Task: estimate the DFT-r2SCAN result for Ra<sub>2</sub>KIO<sub>6</sub> in No. 148.
Answer: energy of formation -1.90 eV per atom

Q: What does DFT-r2SCAN give for the Y-Ni-Zn compound YNi<sub>2</sub>Zn<sub>7</sub> in No. 191?
A: The energy of formation is -0.27 eV per atom.